Calculated properties

We ran HISS on a near-interface V_O–F defect in the o-Hf0.5Zr0.5O2(100)/a-SiO2 stack (5.7 angstroms inside the SiO2 (amorphous) from interface 1) (remark: one site in one model; includes a wider rearrangement of the stack; not checked against measurements) and found that its E_bind of F (isolated-atom reference, positive = stable against loss of the atom), same charge +1 with and without the atom is 5.71 eV, its binding energy (positive if bound) relative to a free F atom (Fermi level at the VBM of orthorhombic Hf0.5Zr0.5O2) is 1.75 eV and its binding energy (positive if bound) relative to a free F atom (Fermi level at mid-gap of orthorhombic Hf0.5Zr0.5O2) is 4.97 eV.

When La-site Cr in hexagonal La2O3 (space group P-3m1, #164) (q = -2, S = 5/2, approximately C1 symmetry) is calculated with PBEsol on HSE06 geometries (remark: this charge is never the stable one; the ground state is unsure), the total net spin on chromium atoms is 4.29 electrons, the total net spin on lanthanum atoms is 0.22 electrons and the total net spin on oxygen atoms is 0.49 electrons.